DFT results

crystal, space group, system, method, remark, result
triclinic Sc6Si2Te3Se, "P-1, triclinic", -, rev-vdW-DF2, -, D(E) averaged from about 0.4 eV below to about 0.4 eV above EF 0.389 states/eV per atom
monoclinic MgCd5Te6, "P2, monoclinic", "neutral Mg antisite on the Cd site (site 1 of 3), 24-atom host supercell, chemical potentials taken from the elemental phases", HSE06 hybrid DFT, doubtful: it includes the strain energy of another functional's geometry, E_f -0.87 eV
rhombohedral Ba3Y4O9, "R3, rhombohedral", "substitutional Ta on the Y site (site 4 of 4), 25% Ta-doped", GGA-PBEsol, -, lattice parameter a 5.931 Å; unit-cell parameter c 25.13 Å; avg. dopant–NN distance (6 neighbors) 2.023 Å; lattice volume change on a per-atom basis -4.395 %
orthorhombic UOs2Si2, "Fmmm, orthorhombic", "substitutional Bi on the Si site, substitution level 1/16", OFR2, -, D(E) averaged from about 0.4 eV below to about 0.4 eV above EF 0.731 states/eV per atom; DOS spin polarization near EF 1.86 %; net spin magnetisation per cell 0.246 μB; maximum atom-resolved spin moment 1.993 μB
ZnCd3SSe2Te, Amm2, -, PET-OMAD-S (machine-learned potential), -, mean atomic volume 27.1 Å³ per atom
Ti2PdSi2, C2/m, "Sn substituting for Si (next to 3 Pd, 1 Si and 5 Ti), 1 in 12", GGA-PBEsol, -, D(E) averaged from about 0.4 eV below to about 0.4 eV above EF 0.630 states/eV per atom
rhombohedral Pd3AuSn6, "R-3m, rhombohedral", "(11-20) slab, film thickness 8.8 Å", r2SCAN meta-GGA, -, work function 4.52 eV
orthorhombic MgLa2, "Cmcm, orthorhombic", "(001) slab, film thickness 14.3 Å", HSE06 hybrid DFT, -, calculated band gap 0.00 eV
orthorhombic Sr2Si, Pnma, "neutral Sr vacancy (3-fold site), 24-atom cell, Sr-rich", GGA-PBEsol, -, E_f 2.48 eV
hexagonal Au6AgSn, "P-6m2, hexagonal", "neutral native Ag interstitial, 24-atom host supercell, chemical potentials taken from the elemental phases", r2SCAN meta-GGA, -, E_f 1.85 eV
monoclinic Sc4IrCu2In, "C2/m, monoclinic", -, DFT-LDA, -, D(E) averaged from about 0.4 eV below to about 0.4 eV above EF 0.677 states/eV per atom
trigonal LiBa3Nb2O9, "P-3m1, trigonal", "neutral Li antisite on the Nb site, 30-atom host supercell, chemical potentials taken from the elemental phases", SevenNet-0 (machine-learned potential), -, E_f 10.87 eV
triclinic AsNbO4, "P-1, triclinic", -, r2SCAN+D3(BJ)-ATM, -, hole effective mass mh* harmonically averaged over directions 1.762 mₑ
orthorhombic TiNbMoCo, "Imm2, orthorhombic", "(010) slab, film thickness 4.3 Å", GGA-PBEsol, -, surface energy σ 2.23 J/m^2
triclinic KAgReBrCl5, "P1, triclinic", -, MACE-MPA-0 (machine-learned potential), -, bulk modulus B 11 GPa
orthorhombic GaSI, "Pmn21, orthorhombic", "neutral vacancy on the S sublattice, 36-site supercell", rVV10, -, calculated widest gap in the density of states around EF 0.574 eV; calculated energy gap between occupied and unoccupied states 0.000 eV